{"formula": "MoO(OH)Cl2* dissociation into MoOCl2* and OH* on Mo(321)", "xc": "r2SCAN+rVV10//rev-vdW-DF2", "remark": "the same calculation in rev-vdW-DF2 missed its lab check; further bonds break past the saddle", "activation energy from the adsorbed reactant [eV]": 0.47}
{"formula": "CCHCCO* dissociation into CCHC* and CO* on Ru(10-15)", "xc": "r2SCAN+rVV10//rev-vdW-DF2", "remark": "the same calculation in rev-vdW-DF2 missed its lab check", "activation energy from the adsorbed reactant [eV]": 0.41}